## alpha-Sr2VO4 (I4/mmm)
r2SCAN, with independent particles results
k (film, λ = 248 nm): 0.74
film refractive index at 248 nm: 2.10

## V<sub>4</sub>O<sub>7</sub>F<sub>5</sub> (P1)
Boltzmann equation in the hybrid HSE06 results
remark: without scattering by spins
κ<sub>L</sub>,max/κ<sub>L</sub>,min at 300 K (HSE06, BTE): 1.45
lowest principal lattice thermal conductivity (LTC) at 300 K from an HSE06 phonon BTE calculation: 2.19 W/mK
Tr(κ<sub>ph</sub>)/3 at 300 K at the HSE06 level: 2.76 W/mK

## Hg<sub>8</sub>Pb<sub>3</sub> intermetallic (P-1), (011) slab
r2SCAN meta-GGA results
remark: perhaps lowered by a distortion
surface energy σ: 0.31 J m⁻²

## Pt6Si5 (P21/m), (20-1) surface
r2SCAN meta-GGA results
work function φ: 4.93 eV

## As<sub>10</sub>Se<sub>3</sub> (R-3m)
r2SCAN, from the optical spectrum results
conduction-electron plasma energy: 1.58 eV

## Ba6Bi6O17 (Immm)
r2SCAN meta-GGA results
ρ: 7.76 g/cm3
ΔE vs. competing phases: 60 meV/atom
energy of cohesion: 4.52 eV per atom
N(E<sub>F</sub>): 0.11 per eV per atom

## chalcopyrite CuAlSe<sub>2</sub>
Boltzmann equation in r2SCAN results
coherence fraction κ<sub>C</sub>/(κ<sub>P</sub> + κ<sub>C</sub>) at 300 K from r2SCAN BTE calculations: 1.96 %
κ<sub>L</sub>,max/κ<sub>L</sub>,min at 300 K (r2SCAN, BTE): 1.09
lowest directional κ<sub>L</sub> at 300 K (r2SCAN, phonon BTE): 5.56 W/mK
⟨Γ/ω⟩ (phonon BTE, r2SCAN, 300 K): 1.75 %
orientation-averaged phonon thermal conductivity at 300 K from r²SCAN Boltzmann transport calculations: 5.72 W/mK

## CoBe<sub>3</sub> intermetallic (I4/mmm)
r2SCAN meta-GGA results
maximum atomic magnetic moment μ<sub>max</sub>: 1.07 Bohr magnetons
net magnetization: 0.35 T
absolute spin polarisation at the Fermi level: 99 %
ferromagnetic stabilization energy relative to the lowest competing magnetic order: 14 meV per magnetic atom